Simulation summary

Compound & Space group & System & measured & Functional & Remark & Result \\
\hline
orthorhombic BaScAgS$_{2}$Se (110) surface & Cmcm, no. 63 & 11.5-Å-thick slab & - & HSE06 & - & electron affinity χ 2.63 eV \\
Sc5Co4Ga & P4/mmm & (101) surface, 9.2 Å film & - & PBEsol & - & surface energy σ 2.13 J/m2 \\
orthorhombic NiSn$_{2}$ & Pnma, no. 62 & - & - & PBEsol & - & volume per atom 19.6 Å3/atom \\
tetragonal BaSrMnO$_{4}$ & I4mm, no. 107 & Sr-site Pb, site fraction 1/4 & - & PBEsol & - & substitution energy E$_{sub}$ 4.00 eV \\
tetragonal ZrS (zirconium monosulfide) & P4/nmm, no. 129 & (100) surface plane, 8.9-Å-thick slab & bulk ZrS (NaCl type, Fm-3m): band gap = 0 eV (a metal, no gap) & HSE06 & - & computed E$_{gap}$ 0.00 eV \\
rhombohedral Hf$_{2}$NiAl$_{3}$ & R$\bar{3}$m, no. 166 & - & - & SG4 & - & DOS within ~0.4 eV of E$_{F}$ 0.799 states/eV per atom \\
monoclinic V$_{2}$Mo$_{2}$C$_{3}$ (001) surface & C2/m, no. 12 & 10.2-Å-thick slab & - & r2SCAN & - & average nearest-neighbor distance ⟨d$_{NN}$⟩ 2.010 Å; extent of the slab's atomic coordinates along the surface normal 8.524 Å; separation of the closest pair of atoms 1.950 Å \\
Gd3CuO6 & P-1 & (110) surface, 5.9 Å film & - & r2SCAN & - & maximum site-projected spin moment 6.903 μB \\
tetragonal Ba$_{3}$Hf$_{2}$O$_{7}$ & I4/mmm, no. 139 & Hf-site Sc, site fraction 1/4 & - & HSE06 & - & computed largest energy gap near the Fermi level 4.601 eV; computed electronic gap between occupied and empty levels 0.000 eV; maximum site-projected spin moment 0.390 μB \\
hexagonal Zr$_{3}$InN$_{2}$ & P6$_{3}$/mmc, no. 194 & N-site B, site fraction 1/12 & - & HISS & - & DOS within ~0.4 eV of E$_{F}$ 0.357 states/eV per atom \\
cubic Pd$_{3}$Cd & Pm$\bar{3}$m, no. 221 & - & - & r2SCAN & - & lattice parameter along the a axis 3.996 Å; calculated density 11.23 g/cm³; average nearest-neighbor distance ⟨d$_{NN}$⟩ 2.826 Å; mean bond length at the Pd site for 12-fold coordination 2.826 Å \\
orthorhombic NbTe$_{3}$ & Cmcm, no. 63 & 2D sheet, 2-layer slab & - & mBEEF & - & E$_{vac}$ − E$_{F}$ 5.14 eV \\
orthorhombic Sn$_{2}$OFBr (110) surface & Cmme, no. 67 & 10.3-Å-thick slab & - & PBEsol & - & surface energy σ 0.23 J/m2 \\
monoclinic LiBeN (001) surface & P2$_{1}$/c, no. 14 & 11.8-Å-thick slab & - & PBEsol & - & ionization energy 5.09 eV \\
Y2Sc2CdIn11 & Cm & far pair & - & HISS & - & DOS within ~0.4 eV of E$_{F}$ 0.353 states/eV per atom \\
monoclinic TlZnCl$_{3}$ (001) surface & C2/m, no. 12 & 19.4-Å-thick slab & - & HSE06 & doubtful: the cell may not be fully relaxed & computed smallest valence-to-conduction band gap at the same k-point 5.246 eV \\
trigonal B$_{3}$P$_{2}$As (11$\bar{2}$0) surface & P3m1, no. 156 & 4.9-Å-thick slab & - & PBEsol & - & surface energy σ 1.98 J/m2 \\
orthorhombic Sc$_{3}$Mn$_{2}$PdGe$_{3}$ & Amm2, no. 38 & - & - & vdW-DF2 & not the ground state & magnetization M 0.40 μB/atom \\
Mn2AlSi & I4/mmm & - & - & SOGGA & doubtful: it includes the strain energy of another functional's geometry & heat of formation -0.35 eV atom⁻¹ \\
FeSi-type PdGa (001) surface & - & 9.8-Å-thick slab & - & PBEsol & - & surface energy σ 1.30 J/m2 \\
monoclinic SnGe$_{3}$CSi$_{7}$ & Cm, no. 8 & - & - & r2SCAN & doubtful: it includes the strain energy of another functional's geometry & heat of formation 0.23 eV atom⁻¹ \\
P2S7 & P-1 & neutral P vacancy (site 1 of 2), 36-atom cell, P-rich & - & TM & doubtful: it includes the strain energy of another functional's geometry & E$_{f}$ 1.87 eV \\
Co2NiCu & R3m & (11-20) surface, 3.7 Å film & - & r2SCAN & - & computed E$_{gap}$ 0.00 eV \\
Li2Cu2TiS4 & I-42m & (001) surface, 22.5 Å film & - & HISS & - & electron affinity χ 1.72 eV \\
rhombohedral Sc$_{4}$Pd$_{2}$Ag (0001) surface & R$\bar{3}$m, no. 166 & 14.8-Å-thick slab & - & HSE06 & - & computed E$_{gap}$ 0.00 eV \\
tetragonal TiVC & I4$_{1}$md, no. 109 & - & - & vdW-DF-cx & - & computed E$_{gap}$ 0.00 eV \\
monoclinic HfWNiSi$_{3}$ & Pm, no. 6 & - & - & r2SCAN & - & lattice parameter along the a axis 3.652 Å; lattice constant b 3.642 Å; c 6.876 Å; calculated density 9.520 g/cm³; average nearest-neighbor distance ⟨d$_{NN}$⟩ 2.492 Å; mean bond length at the W site for 10-fold coordination 2.596 Å \\
TiMoN2 & P-3m1 & - & - & LDA & doubtful: it includes the strain energy of another functional's geometry & heat of formation -1.41 eV atom⁻¹ \\
rock-salt scandium nitride & - & neutral Sc vacancy defect, supercell of 32 atoms & - & r2SCAN & - & average nearest-neighbor outward relaxation at the defect site 0.128 Å; largest displacement magnitude among host-lattice atoms 0.128 Å \\
monoclinic Li$_{2}$MnF$_{5}$ & C2/c, no. 15 & neutral Mn vacancy defect, supercell of 32 atoms & - & TM & - & total magnetization of the cell 2.996 μB; maximum site-projected spin moment 2.662 μB \\
Sr3In7Ga4 & P-1 & neutral Sr-on-In antisite (5-fold site), 28-atom cell & - & r2SCAN & - & DOS within ~0.4 eV of E$_{F}$ 0.343 states/eV per atom \\
tetragonal Ca$_{6}$SnSiO$_{2}$ & I4/mmm, no. 139 & - & - & PBEsol & - & computed E$_{gap}$ 0.00 eV \\